We ran HSE06 on a neutral Zn vacancy in SnZnGe2O6 [R3] (40-atom cell, from the pure elements) (remark: doubtful: it includes the strain energy of another functional's geometry) and found that its E_form is 0.52 eV.

When the (110) surface plane of monoclinic Ti6C3O2 [C2/m, #12] (8.7 Å thick film) is calculated with r2SCAN, the E_surf is 2.84 J m-2.

When triclinic Y6C3Br4Cl2 [P-1, #2] is calculated with r2SCAN+D3(BJ) (remark: doubtful), the harmonic average of the effective mass of holes over crystal directions is 1.113 m_e.

When the (11-20) surface of Sc4Zn3Al [R-3m] (11.7 Å film) is calculated with r2SCAN, the work function φ is 3.93 eV.

We ran PET-OMat-S (machine-learned potential) on orthorhombic ordered Cd0.75Hg0.25Se0.25S0.75 [Amm2, #38] and found that its volume is 27.3 Å^3/atom.

When the (110) surface of MgYAuCu [F-43m] (9.5 Å film) is calculated with r2SCAN, the work function φ is 3.25 eV.

When the (11-20) surface plane of trigonal GaAl2N2P [P3m1, #156] (10.0 Å thick film) is calculated with HSE06, the calculated minimum direct band gap is 1.099 eV.

We ran HSE06 on the neutral point defect V_Ta (6-fold site) in triclinic Ta2WCN2 [P1, #1] (relative to the pure elements, supercell of 36 atoms) (remark: doubtful: it includes the strain energy of another functional's geometry) and found that its E_form is 5.09 eV.

We ran r2SCAN on a slab cut parallel to the (110) plane of Pt-Pd-Zn compound Pt4Pd5Zn4 (slab thickness of about 14 Å, indexed in the ordered cell, Pt atoms nearest the surface replaced with Ni) and found that its electronic density of states near the Fermi level (within about 0.2 eV) is 0.505 states/eV per atom and its degree of spin polarisation around E_F is -15.00 %.

When the (100) surface of TlNbOF4 [C2] (9.3 Å film) is calculated with r2SCAN, the IP is 8.29 eV.

We ran HSE06 on the (100) surface of Hf4ZrC2N3 [C2/m] (4.7 Å film) (remark: doubtful: it includes the strain energy of another functional's geometry) and found that its E_surf is 3.11 J m-2.

When the point defect Nb_V in trigonal barium hafnium vanadium oxide (BaHfV2O8) [P-3m1, #164] (1 out of 6) is calculated with HSE06 (remark: doubtful: it includes the strain energy of another functional's geometry), the substitution energy is -0.38 eV.

We ran HSE06 on the neutral point defect V_Al (next to 12 Al) in cubic Ta-Al compound TaAl7 [Fm-3m, #225] (in the aluminum-rich limit, using a cell of 64 atoms) (remark: doubtful: it includes the strain energy of another functional's geometry) and found that its E_form is -0.40 eV.

When the neutral point defect Vac_Ta in hexagonal Ta-V compound TaV2 [P63/mmc, #194] (in the tantalum-rich limit, using a cell of 36 atoms) is calculated with PET-MAD-S 1.6 (machine-learned potential), the E_form is 5.60 eV.

When the neutral point defect V_La in tetragonal La-Pt-Sn compound LaPt3Sn [P4mm, #99] (relative to the pure elements, supercell of 30 atoms) is calculated with mBEEF (remark: doubtful: it includes the strain energy of another functional's geometry), the E_form is 5.08 eV.

We ran PET-OMat-S (machine-learned potential) on cubic tungsten manganese silicide (WMn2Si) [Fm-3m, #225] (remark: without LO-TO splitting) and found that its highest phonon wavenumber at q = 0 (without LO–TO splitting) is 331 1/cm.